Ga3 Ta5 (I4/mcm) | DFT-r2SCAN | Fermi-level density of states: 0.52 per eV per atom
Dy3Zn11 (Immm) | DFT-r2SCAN | Fermi-level density of states: 0.41 per eV per atom
titanium tin carbide MAX phase | DFT-r2SCAN | Fermi-level density of states: 0.43 per eV per atom
CaLaSi2 (Pmc21) | DFT-r2SCAN | Fermi-level density of states: 0.58 per eV per atom